Computed values

interstitial O at the asymmetric 53° grain boundary (12 -10 -2 3)/(-4 -6 10 13) in hcp Ru, site ranked 3 of 161 from the most stable by a learned potential, 0.77 solute atoms per nm²
functional: DFT-PBEsol
remark: not checked against measurements
energy change on moving the solute from its most stable site in bulk Ru to this site (negative if bound): -2.49 eV